Calculated properties

Ti2NbSn(001) surface (No. 131) by r²SCAN → specific surface energy 1.8 J m⁻²
PtCdIn2 (Cmcm), (041) surface by r²SCAN → specific surface energy 0.8 J m⁻²
AgAlI4(213) surface (No. 82) by r²SCAN → specific surface energy 0.1 J m⁻²
CaAuBi(20-23) surface (No. 194) by r²SCAN+rVV10 (remark: perhaps lowered by a distortion) → specific surface energy 0.7 J m⁻²